| compound | space group | system | functional | remark | result |
|---|---|---|---|---|---|
| elemental silicon | - | gold-fluorine pair (Au_{Si}–F_{i}), net spin moment: 2 μB for charge 0, 1 μB for charge -1 | DD-r²SCAN | it has rearranged away from the named sites; the spin is unsure | (-1/0) thermodynamic transition level above the valence band edge 0.86 eV; (-1/0) thermodynamic transition level below the conduction band edge 0.28 eV |
| free pair of neutral sodium and arsenic atoms | - | for the lowest-energy unrestricted determinant found | scalar-relativistic r²SCAN | - | total spin squared ⟨S²⟩ at an interatomic distance of 0.2 Å 2.00; total spin squared ⟨S²⟩ at an interatomic distance of 0.25 Å 0.00; total spin squared ⟨S²⟩ at an interatomic distance of 0.3 Å 0.00; total spin squared ⟨S²⟩ at an interatomic distance of 0.35 Å 0.00; total spin squared ⟨S²⟩ at an interatomic distance of 0.4 Å 0.00; total spin squared ⟨S²⟩ at an interatomic distance of 0.45 Å 0.00 |
| gaseous CoF(NH2) | - | name: amidofluorocobalt | ωB97M-V without VV10//ωB97X-D3(BJ) | - | net dipole moment 3.00 D |
| Pt6 cluster adsorbed on clean TaC(100) | - | non-reacted adsorption configuration | r²SCAN+rVV10 | this method missed its lab check | energy of the heaped or upright form less the flat-lying form -0.22 eV |
| β-Ga2O3 | C2/m | C on O's site next to Zn on Ga's site, charge +3, at a 4-fold site of Ga and a 3-fold site of O, C1 symmetry, local vibrational mode: the highest of 3, mainly a stretch of O-C | HSE06 at r²SCAN's lattice | its lab check passed, but had no case like this | harmonic frequency 1542 cm-1 |
| Cl on S's site in free-standing monolayer 1T-SnS2 | - | - | DFT-HSE06 | depends on the cell's size; such values missed their lab check | (-1/0) thermodynamic transition level above the valence band edge 2.58 eV; (-1/0) thermodynamic transition level below the conduction band edge -0.06 eV; charge-state transition energy E(0/-1) on the absolute vacuum scale -4.86 eV |
| m-hafnium(IV) oxide | - | zirconium-vacancy pair (Zr_{Hf}–V_{O}), O site type: 3 × Hf at mean 2.08 Å, spin polarization 1 μB at q = +1 and 0 μB at q = 0, metastable minimum used for q = 0 | DFT-HSE06 | such energies were too low in their lab check | vertical transition energy for radiative electron capture, initial charge state +1 0.64 eV; vertical excitation energy from the defect level to the CBM, initial charge state 0 2.64 eV |
| gas-phase reaction Ni(acac)2 + HF → NiF(acac) + Hacac | - | acac: acetylacetonato | PBE0-D3(BJ) | not checked against measurements; a ground state's spin is unsure | ΔrH(298 K) 69.2 kJ mol⁻¹; reaction entropy change at 298 K, 1 bar 92 J/(mol K) |
| polar orthorhombic (Pca21) ZrO2 with La on 12.5% of the cation sites and compensating vacancies on 3.12% of the O sites, with the dopants clustered on neighbouring sites | - | stress-free, Zr28La4O62 cell, single domain, axis 1 the long one and 3 along the polarization as counted from fluorite | DFT-r2SCAN | not checked against measurements; the polar phase is strongly distorted | effective piezoelectric coefficient d33,f of a clamped film along c 15.98 pm/V |
| breakdown of WO(OH)Cl2 already adsorbed on tungsten (110) into WOCl2* and OH* | - | - | rev-vdW-DF2 | this method missed its lab check; further bonds break past the saddle | activation energy from the adsorbed reactant 0.68 eV |
| reaction MoO2(acac)2(g) + 1/3 (CH3)2NNH2(g) → Mo(s) + 1/3 CH3NCH2(g) + 11/3 CH3CHO(g) + 1/3 HCN(g) + 7/3 CO(g) | - | acac: acetylacetonate | RPBE//rev-vdW-DF2 | this method missed its lab check, putting depositions too far uphill | reaction energy from total electronic energies 4.86 eV; reaction free energy at 200 °C with each gas at 1 bar 0.08 eV; reaction free energy at 300 °C with each gas at 1 bar -0.81 eV; reaction free energy at 400 °C with each gas at 1 bar -1.69 eV |
| vapor-phase conversion of SiHCl3 and SiH3N(CH3)2 into SiCl3N(CH3)2 and SiH4 by exchange of ligands | - | - | r²SCAN-D4//ωB97X-D3(BJ) | not checked against measurements | reaction enthalpy ΔH_r (298 K) -32.3 kJ mol⁻¹ |
| gaseous Zr(OH)2⁻ | - | doublet, anion of: dihydroxozirconium | ωB97X-D3(BJ) | - | q_Hirshfeld(Zr) -0.34 e; Hirshfeld charge per hydroxo ligand -0.33 e; Hirshfeld N_α − N_β for the Zr atom 1.00; Hirshfeld spin population ρ_s of each hydroxo group 0.00 |
| Ir_5 cluster on a 1T-PtSe2 monolayer | - | - | r²SCAN+rVV10 | this method missed its lab check; reactions weren't searched for, so a lower one may exist | energy of a surface-bond-breaking form relative to the ground-state intact form -1.97 eV |
| zinc monoxide | - | copper-vacancy pair (Cu_{Zn}–V_{Zn}), charge -2, spin 1/2, about Cs symmetry, nucleus: Zn with 4 O at 1.94 to 1.97 Å, 3.29 Å from the atom with the most spin | DD-PBE0 on HSE06 geometries | the isotropic part lacks core polarization | isotropic hyperfine coupling constant of ⁶⁷Zn -1.21 MHz; ⁶⁷Zn dipolar hyperfine coupling T (A∥ = a_iso + 2T) 0.19 MHz |
| isomerization of the cyclic adsorbate cyclo[CCHCH(O)CHCHCH]* to ring-opened CHCCHCHCHCHO* on Ru(0001) | - | - | RPBE//rev-vdW-DF2 | not checked against measurements | reaction energy relative to isolated adsorbed species, without coadsorbate interactions -0.61 eV |
| B in place of one Si atom 0.4 Å below the Si-terminated NbSi2(10-12) surface | - | B relaxes off the site | RPBE on rescaled rev-vdW-DF2 geometries | the same calculation in rev-vdW-DF2 missed its lab check on pure metals | substitutional incorporation energy (B source: gaseous BH3 minus 3/2 H2, Si sink: crystalline Si) -0.06 eV; impurity segregation energy, E(this site) − E(same site type 4.1 Å deep) -0.91 eV |
| free pair of neutral helium and molybdenum atoms | - | for the lowest-energy unrestricted determinant found | scalar-relativistic ωB97M-V | unlike r2SCAN's | net number of unpaired spins at a separation of 0.25 Å 2; net number of unpaired spins at a separation of 0.4 Å 2; net number of unpaired spins at a separation of 0.7 Å 0.00; net number of unpaired spins at a separation of 0.8 Å 0.00; net number of unpaired spins at a separation of 0.9 Å 2; net number of unpaired spins at a separation of 1.4 Å 4 |
| bcc Mo(110) / Hf-terminated CuAl2-type Hf2Si(110) junction | - | stack given from the bottom up, 10/3 in-plane cell matching, maximum strain 1%, parallel close-packed rows | PBEsol + spin-orbit coupling + Landauer transport | the same calculation in r2SCAN missed its lab check on sharp joins of pure metals; an idealized interface; a lower structure may exist | specific resistance 4.34 fΩ m²; mean reflection coefficient for electrons arriving from the bottom Mo layer 86.7 %; mean electron reflection probability for incidence from the upper Hf2Si 47.0 %; specific Landauer conductance (per unit area) 0.1539 ×10¹⁵ S/m² |
| SiC | P63mc | double Shockley stacking fault (6,2) on (0001), 4H polytype, Zhdanov numbers counted towards the Si face, with 10×10²⁰ free electrons per cm³ | DFT-r2SCAN | not checked against measurements | planar fault energy -200 mJ/m² |
| gaseous AsHEt⁻ | - | singlet, anion of: ethylhydridoarsenic | ωB97X-D3(BJ) | - | vibrational zero-point energy 1.946 eV |
| GeCl2 adsorbed on bare Cu(111) | - | coverage 1.14 per nm², intact | vdW-DF2 | at best metastable, as a reacted form is lower in r2SCAN+rVV10 | shortest bond from adsorbate Ge to surface Cu 2.56 Å |
| free pair of neutral cobalt and strontium atoms | - | lowest potential curve found, separated-atom asymptote set to zero | scalar-relativistic MP2 | not checked against measurements | interatomic potential energy U(r) at r = 0.8 Å 297.3 eV; interatomic potential energy U(r) at r = 0.9 Å 170.4 eV; interatomic potential energy U(r) at r = 1 Å 100.2 eV; interatomic potential energy U(r) at r = 1.1 Å 59.37 eV; interatomic potential energy U(r) at r = 2.2 Å 0.171 eV |
| dissociative electron ionisation of isolated Co(CO) (products: Co, CO⁺, 2 e⁻) | - | - | PBE0-D3(BJ)//ωB97X-D3(BJ) | not checked against measurements | thermochemical threshold at 0 K 15.06 eV |
| gaseous Ti(vinyl)4 | - | - | PBE0-D3(BJ) | - | permanent electric dipole moment 0.22 D; orbital energy of the HOMO -7.42 eV; calculated E_gap (HOMO-LUMO) 5.58 eV; ZPVE 428.5 kJ mol⁻¹; entropy at 298 K and standard pressure 501 J/(mol K); ω of the strongest IR band (harmonic) 596 cm-1 |
| CH2CH(O)CH2NC on Ni-terminated delta-Ni2Si(100) (axes b < a < c) | - | - | rev-vdW-DF2 | this method missed its lab check | formation energy ΔE_f with respect to gaseous CH4, NH3, H2O and H2 4.70 eV |
| N on Si's site near the interface of pseudomorphic Si0.75Ge0.25 on Si(001) | - | depth in Si = 3.7 Å, relative to interface 1 | DFT-r2SCAN | one site in one model; shallow levels aren't counted | stable charge state at the VBM of Si0.75Ge0.25 0.00 e; q(E_F = E_CBM), Si0.75Ge0.25 -1 e |
| Chevrel-phase YMo6S8 | R-3 | r2SCAN structure | PBEsol + Boltzmann transport with a constant mean free path | the same calculation in r2SCAN missed its lab check; so anisotropic that a polycrystal's value can lie far from the mean | low-field Hall coefficient R_0 for H ∥ a at T = 295 K 10.1 ×10⁻¹⁰ m³/C; low-field ordinary Hall coeff. (295 K, B ∥ c, n-type negative) 35.4 ×10⁻¹⁰ m³/C; orientationally averaged weak-field ordinary Hall coefficient at 295 K 18.5 ×10⁻¹⁰ m³/C |
| aluminium | Fm-3m | Re replacing Al at the peak of the γ-surface path for a 1/6[11-2] displacement on (111) | PBEsol on r²SCAN geometries | not checked against measurements; the reference site may not be converged | E_seg at the site nearest the fault plane, negative for binding 0.228 eV; segregation energy at the lowest-energy site near the fault (negative = bound) -0.044 eV |
| a-InGaZnO4 (cooling rate 3 K/ps) | - | In atom (bonded to 6 O; 3.82 Å from the defect) at an O vacancy holding two H (charge 0; as two H on metals; the missing O was bonded to 1 In, 1 Ga and 1 Zn; nearest metals Zn at 2.1 Å, In at 2.1 Å, Zn at 2.7 Å, Ga at 3.0 Å and Ga at 3.1 Å) | HSE06 on r²SCAN geometries | such values missed their lab check, which had only other elements; a learned potential made the glass; the sign means little, as η is near 1 | ¹¹⁵In NQCC (C_Q) 192 MHz |
| threefold-coordinated Si atom with one dangling bond and three C neighbours, near the interface between SiO2 and the polar (0001) and (000-1) faces of 4H-SiC (model no. 3) | - | depth 0.7 Å in the 4H-SiC, SiO2 on Si-face (0001), interface 1 | TASK | one site in one model; the same calculation in HSE06 failed its lab check | spacing of the (q/q−1) and (q+1/q) charge transition levels, U_eff = ε(q/q−1) − ε(q+1/q), at q = 0 1.44 eV |
| BPSG with an atomic ratio B:P:Si = 3:2:14 (modeled as Si28B6P4O75) | - | one H2 molecule, at the bottleneck of one simulation cell, in a ring of 5 Si, 1 B, 1 P and 7 O atoms, centered 2.1 Å from the nearest atom of the unperturbed glass, shortest contact H–O 2.38 Å | rev-vdW-DF2 on r²SCAN+rVV10 geometries | not checked against measurements; the glass is a bond-switching model | gas permeation barrier, taken as the maximum insertion energy along the easiest path through the glass with respect to the free gas 0.31 eV; migration barrier from the lowest-energy site to the highest saddle point on the most favorable path through the glass 0.45 eV |